| compound | symmetry | method | remark | result |
|---|---|---|---|---|
| AlAgMgCaS₄ | I4̄ | hybrid DFT (HSE06) | - | calculated Eg 3.24 eV |
| Zn₂Ge₂Bi₃As | C2 | hybrid DFT (HSE06) | without LO-TO splitting | highest Γ-point phonon frequency 239 cm-1 |
| Zr2TiAu | P42/mmc | DFT (r2SCAN) | - | ρab (phonon-limited, 300 K) 56.30 μΩ cm; phonon-induced electrical resistivity in the c direction at 300 K 58.13 μΩ cm; λ 0.609; electron MFP at 300 K 3.369 nm |
| CaZn3O4 | P-43m | PET-OMAD-S (machine-learned potential) | - | Hill shear modulus 28.12 GPa; polycrystalline Young's modulus (Hill) 78.35 GPa; C11 145.9 GPa; C12 110.6 GPa; C44 38.40 GPa; Hill-averaged Poisson ratio 0.393 |